monoclinic V₆C₅ (C2/m), neutral vacant C site (site 3 of 3), supercell of 33 atoms by DFT (LDA) -> density of states within about 0.4 eV of the Fermi level 0.547 states/eV per atom
Ru₅ZrSc₄(110) surface (P4/mmm), 4.5-Å-thick slab by HISS -> calculated band gap 0.00 eV
ordered Mg₀.₄Cd₀.₆Te(100) surface (C2), 5.1-Å-thick slab by DFT-r2SCAN -> ionization potential 5.87 eV
Pb5SSe4 (I4/m), (110) surface, 13.6 Å film by rSCAN -> ionization potential 4.92 eV
ordered AlAs₀.₇₅Sb₀.₂₅ (Cm), Si replacing As (site 3 of 4), substituted fraction x = 1/12 by SG4 -> calculated widest gap near the Fermi level 0.647 eV, calculated gap between filled and empty levels 0.000 eV
NiPt₄Co₃(100) surface (I4/mmm), 5.7-Å-thick slab by DFT-r2SCAN -> density of states within about 0.2 eV of the Fermi level 0.795 states/eV per atom, spin polarisation near the Fermi level -62.74 %, largest spin moment on one atom 2.282 μB
TaGeSb, (100)-oriented film, ≈7-Å-thick layer with the outermost Ta substituted by Zr, indices in the ordered crystal's lattice basis by DFT (LDA) -> work function 4.14 eV
AuRh₂Hf₂ (P4/mbm) by DFT-PBEsol (remark: doubtful) -> density of states within about 0.2 eV of the Fermi level 0.768 states/eV per atom
Re₂SSeTe₂, Po replacing S in a sheet, substituted fraction x = 1/6 by DFT-HSE06 (remark: doubtful: the cell isn't fully relaxed) -> electron affinity 3.75 eV
fergusonite gadolinium niobate by DFT-r2SCAN -> largest spin moment on one atom 6.934 μB
Ir₂Cd₂RbKCl₁₂ (C2) by PET-OMAD-S (machine-learned potential) -> volume 28.4 Å³ per atom
TiTa₂HfSe₈, isolated sheet by DFT-HSE06 (remark: doubtful: the cell's symmetry or starting geometry may have kept it from a lower structure) -> density of states within about 0.4 eV of the Fermi level 0.309 states/eV per atom
Ti4CoSn (P4/mcc), Al substituting for Sn, 1 in 4 by DFT-HSE06 -> substitution energy -0.51 eV
InAu₂Hf₂ (P4₂/mnm), Tl replacing In, substituted fraction x = 1/8 by DFT-r2SCAN -> density of states within about 0.4 eV of the Fermi level 0.508 states/eV per atom
Sr₄CaCdN₂Bi₂ (P4/mmm) by BEEF-vdW -> volume 27.2 Å³ per atom
BaPd2SnSb (P4/nmm), neutral Sb vacancy, 30-atom cell by HISS -> density of states within about 0.4 eV of the Fermi level 0.376 states/eV per atom